Computed values

Formula & Case & Functional & Remark & Result \\
\hline
dissociation of adsorbed Ir(CH$_2$CHCH) into Ir* and CH$_2$CHCH* on Ir(211) & - & r2SCAN+rVV10//rev-vdW-DF2 & this method puts whole depositions too far uphill & reaction energy E$_{rxn}$, non-interacting separate adsorbates 0.01 eV \\
bare W(110) & reaction C2H3O2* + H2O → AcOH + OH* at a full inhibitor layer of acetic acid (bound by AcOH → C2H3O2* + ½ H2; 7.4 per nm²), 1.48 nm² cell & RPBE//r2SCAN+rVV10 & r2SCAN+rVV10 missed its lab check on layers' densities and losses & ΔE, separated reactants → adsorbed products 1.78 eV; ΔE, separated reactants → separated products -0.03 eV; E(separated products) − E(separated reactants), with the surface annealed -0.59 eV; E$_{des}$ of the gaseous product -1.81 eV \\
bare copper(111) & reaction HfCp(NMe2)3 → C11H22HfN3* + H* (by C-H scission; HfCp(NMe2)3 = (cyclopentadienyl)tris(dimethylamido)hafnium), supercell area of 0.88 nm² & rev-vdW-DF2//r2SCAN+rVV10 & not checked against measurements & ΔE, separated reactants → adsorbed products -0.50 eV \\
reaction Ti(N(CH3)2)2(NH2)* → Ti(N(CH3)2)2(NH)* + H* on N/Ti-terminated TiN(100) & - & optB88-vdW//rev-vdW-DF2 & this method puts whole depositions too far uphill & reaction energy E$_{rxn}$, non-interacting separate adsorbates 0.17 eV \\
a-TiO$_2$ (4.1 OH/nm²) & reaction RuCp2 → Ru(C5H5)* + C5H5* (RuCp2 = bis(cyclopentadienyl)ruthenium), supercell area of 1.46 nm² & HSE06-D3(BJ)//r2SCAN+rVV10 & not checked against measurements; one patch of a glass that a learned potential made; the product is barely a minimum & ΔE, separated reactants → adsorbed products 1.22 eV \\
scission of surface-bound CHNH$_2$ into surface-bound NH$_2$ and CH on Ru(0001) & - & optB88-vdW//rev-vdW-DF2 & not checked against measurements & reaction energy E$_{rxn}$, non-interacting separate adsorbates -0.75 eV \\
the reaction Al(C2H5)F* → Al(C2H5)* + F* on Al-terminated γ-TiAl(110) & - & RPBE//rev-vdW-DF2 & this method puts whole depositions too far uphill & reaction energy E$_{rxn}$, non-interacting separate adsorbates 0.31 eV \\
dissociation of adsorbed COOH into adsorbed COH and O on Mo(110) & - & rev-vdW-DF2 & not checked against measurements & reaction energy E$_{rxn}$, non-interacting separate adsorbates -1.47 eV \\
dissociation step *Co(CO)$_4$ → *Co(CO)$_3$ + *CO on the (110) facet of CoAl terminated by both Al and Co & - & RPBE//rev-vdW-DF2 & this method puts whole depositions too far uphill & reaction energy E$_{rxn}$, non-interacting separate adsorbates -0.92 eV \\
*AlBrI → *AlI + *Br on Al$_3$Ti(110) (Al-terminated) & - & optB88-vdW//rev-vdW-DF2 & this method puts whole depositions too far uphill & reaction energy E$_{rxn}$, non-interacting separate adsorbates 0.34 eV \\
reaction Ni(Cp)* → Ni(cyclo[CCHCHCHCH])* + H* on Ni-terminated δ-Ni2Si(100) (axes b < a < c) & - & RPBE//rev-vdW-DF2 & this method puts whole depositions too far uphill & reaction energy E$_{rxn}$, non-interacting separate adsorbates 0.68 eV \\
reaction C$_2$H$_5$* + O* → CH$_3$CH* + OH* on the Co(0001) surface & - & optB88-vdW//rev-vdW-DF2 & not checked against measurements & reaction energy E$_{rxn}$, non-interacting separate adsorbates 0.13 eV \\
reaction NH* + O* → OH* + N* on Ru/Si-terminated CsCl-type RuSi(110) & - & RPBE//rev-vdW-DF2 & not checked against measurements & reaction energy E$_{rxn}$, non-interacting separate adsorbates 0.35 eV \\
hydroxylated monoclinic ZrO2(-111), with 4.5 bridging OH per nm² & reaction [C4H9S]* + MoCl5 → Cl* + [C4H9S]MoCl4 at a full inhibitor layer of butanethiol (bound by BuSH + OH* → C4H9S* + H2O; 3.0 per nm²), less one molecule per cell,, 1.33 nm² cell & HSE06-D3(BJ)//r2SCAN+rVV10 & not checked against measurements & ΔE, separated reactants → separated products -0.24 eV \\
amorphous SiBCN with 8% H (modelled as Si28B24N54C8H10) & reaction Si-N + H2O → Si-OH + H-N of one molecule with one Si-N bond, lowest found in a search over such bonds & PBE0-D3(BJ) on r2SCAN+rVV10 geometries & the same calculation in r2SCAN+rVV10 missed its lab check on reaction energies; the glass is a bond-switching model; this glass's gap and easiest reactions may be those of defects & net reaction energy E$_{rxn}$ (reference: molecule in vacuum and empty glass matrix, negative values favorable) -3.14 eV \\
a-HfO$_2$ (6.7 OH/nm²) & reaction O-H* + HfCp2Me2 → O-Hf(C5H5)Me2* + CpH (HfCp2Me2 = bis(cyclopentadienyl)dimethylhafnium), supercell area of 1.19 nm² & ωB97M-V//r2SCAN+rVV10 & not checked against measurements; one patch of a glass that a learned potential made & ΔE, separated reactants → adsorbed products -1.06 eV; ΔE, separated reactants → separated products -0.54 eV; E$_{des}$ of the gaseous product 0.53 eV \\
the reaction Ir(acac)2* → Ir(acac)* + acac* on Al/Ir-terminated IrAl(110) & acac: acetylacetonate & optB88-vdW//rev-vdW-DF2 & this method puts whole depositions too far uphill & reaction energy E$_{rxn}$, non-interacting separate adsorbates -0.25 eV \\
a-InGaZnO$_4$ (6.9 OH/nm²) & reaction SiMe3(NMe2) → SiMe3* + NMe2* (SiMe3(NMe2) = (dimethylamino)trimethylsilane), supercell area of 1.16 nm² & HSE06-D3(BJ)//r2SCAN+rVV10 & not checked against measurements; one patch of a glass that a learned potential made; the slab has a lower form & ΔE, separated reactants → adsorbed products -1.51 eV \\
*SiH$_3$ → *SiH$_2$ + *H on Mo$_5$Si$_3$(110) (Si-terminated) & - & optB88-vdW//rev-vdW-DF2 & not checked against measurements & reaction energy E$_{rxn}$, non-interacting separate adsorbates 0.00 eV \\
a-SiO$_2$ (4.1 OH/nm²) & reaction O-H* + CoCp(CO)2 → O-Co(CO)2* + CpH (CoCp(CO)2 = dicarbonyl(cyclopentadienyl)cobalt), supercell area of 1.45 nm² & rev-vdW-DF2//r2SCAN+rVV10 & not checked against measurements; one patch of a glass that a learned potential made; other bonds change too; the slab has a lower form & ΔE, separated reactants → adsorbed products 0.57 eV; ΔE, separated reactants → separated products 1.07 eV; E$_{des}$ of the gaseous product 0.49 eV \\
*SiBrCl$_2$ → *SiCl$_2$ + *Br on NbSi$_2$(10-12) (Si-terminated) & - & r2SCAN+rVV10//rev-vdW-DF2 & not checked against measurements & reaction energy E$_{rxn}$, non-interacting separate adsorbates -0.52 eV \\
*C$_2$H$_2$ → *CHC + *H on CoSi$_2$(111) (Si-terminated) & - & optB88-vdW//rev-vdW-DF2 & not checked against measurements & reaction energy E$_{rxn}$, non-interacting separate adsorbates 0.92 eV \\
H/Si(100)-(2×1) with H-Si-Si-H dimers & etch step (*Si)SiBr3 → *SiBr + SiBr2(g) (SiBr2 leaving; once the site has reacted with 2 HBr), in-plane cell area of 1.18 nm² & HSE06-D3(BJ)//r2SCAN+rVV10 & not checked against measurements; may include the relief of strain in an etched pit & reaction energy (to the adsorbed products, before desorption) 1.36 eV \\
SiH$_2$(ads) → SiH(ads) + H(ads) on NiSi(010) (Ni/Si termination, b < a < c) & - & RPBE//rev-vdW-DF2 & not checked against measurements & reaction energy E$_{rxn}$, non-interacting separate adsorbates -0.17 eV \\
decomposition of chemisorbed or physisorbed NCH$_2$CH$_2$N to surface-bound NCH$_2$CHN and H on Al/Ni-terminated NiAl(110) & - & optB88-vdW//rev-vdW-DF2 & not checked against measurements & reaction energy E$_{rxn}$, non-interacting separate adsorbates 0.43 eV \\
clean MgO(100) & etch step *MgF + HF(g) → *MgF-F + H (on 1 O) (HF splitting its H-F bond; once the site has reacted with 1 HF), in-plane cell area of 1.41 nm² & r2SCAN+rVV10 & not checked against measurements; other bonds change too; the product isn't quite the equation's & product energy relative to the separated reactants -1.08 eV \\
clean GaN (11-20) & reaction Ge (adatom) + Ga (top layer) → Ge (top layer) + Ga (adatom) (an adatom's exchange into the top layer), surface supercell of 1.14 nm² & RPBE//r2SCAN+rVV10 & not checked against measurements & reaction energy -0.52 eV \\
a-Ta$_2$O$_5$ with 4.7 OH/nm² & reaction O-H* + Zr(NMe2)4 → O-Zr(NMe2)3* + HNMe2 (first ligand exchange), surface supercell of 1.27 nm² & HSE06-D3(BJ)//r2SCAN+rVV10 & not checked against measurements; one patch of a glass that a learned potential made; other bonds change too & energy of reaction between isolated reactants and isolated products -1.88 eV; desorption energy of the gas-phase product 0.32 eV \\
amorphous WO$_3$ with an OH density of 4.1 nm⁻², as a model of native W oxide & reaction O-H* + MoCl5 → O-MoCl4* + HCl at a full inhibitor layer of (dimethylamino)trimethylsilane (bound by SiMe3(NMe2) + H* → SiC3H9* + C2H7N; 2.7 per nm²), supercell area of 1.46 nm² & rev-vdW-DF2//r2SCAN+rVV10 & not checked against measurements; a product has no bond to the surface, and might desorb; a surface atom is drawn up, over an unknown barrier; its electronic state is in doubt; may be too low, as electrons probably enter the slab's coarsely sampled conduction band; one patch of a glass that a learned potential made & ΔE, separated reactants → adsorbed products -0.45 eV \\
porous OSG (SiCOH) with CH3/Si = 2/3 (Si$_{27}$C$_{18}$O$_{45}$H$_{54}$ cell) & reaction Si-O + H2O → Si-OH + H-O of one molecule with one Si-O bond, one 1.63 Å bond chosen for a low-energy final state, first coordination shell 3 O + 1 C around the attacked Si and 2 Si around the leaving O, whose bond angle is 160° & PBE0-D3(BJ) on r2SCAN+rVV10 geometries & the same calculation in r2SCAN+rVV10 missed its lab check on reaction energies; the glass is a bond-switching model & net reaction energy E$_{rxn}$ (reference: molecule in vacuum and empty glass matrix, negative values favorable) -0.33 eV \\
reaction Rh(MeCp)(chd)* + O* → Rh(cyclo[C(CH2)CHCHCHCH])(chd)* + OH* on Rh(111) & chd: 1,3-cyclohexadiene & RPBE//rev-vdW-DF2 & this method puts whole depositions too far uphill & reaction energy E$_{rxn}$, non-interacting separate adsorbates -0.74 eV \\
a-Al$_2$O$_3$ (7.2 OH/nm²) & reaction MoCl5 → MoCl4* + Cl* at a full inhibitor layer of 1,2,4-triazole (bound by triazole + OH* → C2H2N3* + H2O; 2.7 per nm²), supercell area of 1.11 nm² & HSE06-D3(BJ)//r2SCAN+rVV10 & not checked against measurements; one patch of a glass that a learned potential made; the slab has a lower form & ΔE, separated reactants → adsorbed products -1.79 eV \\